Ag2CdSiS4 [I-42m] was studied in r2SCAN, where its G-modulus equals 17 GPa and its elastic modulus (E) equals 47 GPa. A (001) slab of YCu5Al7 [Imm2] was studied in the study of adsorption in HSE06 (starting from r2SCAN's structures), where its hybrid-DFT (HSE06) adsorption energy for *Cl equals -1.713 eV.